* Al0.25Ga0.75N with Si3N4 films on its polar faces, Si atom (bonded to 2 N at 1.81 to 1.84 Å and 2 Si at 2.25 to 2.31 Å; 1.1 Å from the defect's centre; 3.7 Å into the amorphous Si3N4 from the interface at the N face (000-1) of Al0.25Ga0.75N) at an N vacancy (charge 0; spin moment 1 μB; 3.7 Å into the amorphous Si3N4 from the interface at the N face (000-1) of Al0.25Ga0.75N) in a stack: PBEsol ΔSCF on HSE06 geometries (remark: atoms' shifts narrowly missed their lab check; one small model of the interface; the carrier is trapped on other atoms nearby; the frozen core made Si's shifts 12% too large in test molecules) contribution of initial-state effects to the silicon 2p XPS shift compared with the same atom without the defect -1.01 eV, Si 2p chemical shift due to final-state effects, relative to the same atom in the defect-free system -0.34 eV